Compound, Symmetry, Functional, Lowest polar vibration [cm⁻¹]
CuAs2O6, C2/m, derived from displacements and Berry phases for the dielectric response (r2SCAN+U), 139
trirutile Cr2WO6, -, derived from displacements and Berry phases for the dielectric response (r2SCAN+U+rVV10), 248